Computed values

We ran HSE06 on phosphorus replacing oxygen (P_O) (site 1 of 2) in Cu4O3 (I41/amd) (1 out of 12) (remark: doubtful: it includes the strain energy of another functional's geometry) and found that its substitution energy E_sub is 5.1 eV.
When chlorine replacing sulfur (Cl_S) in MgHgS2 (I-42d) (1 out of 16) is calculated with r²SCAN, the substitution energy E_sub is 0.2 eV.
When bromine replacing sulfur (Br_S) in roquesite (CuInS2) (1 out of 16) is calculated with PET-OMat-S (machine-learned potential), the substitution energy E_sub is 0.6 eV.
When mercury replacing zinc (Hg_Zn) in Zn3Si3WO12 (R3) (1 out of 6) is calculated with PBEsol, the substitution energy E_sub is 2.5 eV.
We ran r²SCAN+SOC on Te substituting for P (next to 2 P) in HgP2 (P43212) (1 in 32) (remark: doubtful: it includes the strain energy of another functional's geometry) and found that its substitution energy E_sub is 1.4 eV.
We ran r²SCAN+SOC on tungsten replacing scandium (W_Sc) in ScNiZn4 (Pmma) (1 out of 4) and found that its substitution energy E_sub is 3.0 eV.
We ran rev-vdW-DF2 on antimony replacing selenium (Sb_Se) (site 1 of 2) in Cd2HgSeTe2 (P3m1) (1 out of 6) (remark: doubtful: it includes the strain energy of another functional's geometry) and found that its substitution energy E_sub is 1.9 eV.
We ran HSE06 on tin replacing aluminum (Sn_Al) (site 1 of 4) in Al7P6As (Imm2) (1 out of 14) (remark: doubtful: it includes the strain energy of another functional's geometry) and found that its substitution energy E_sub is 2.4 eV.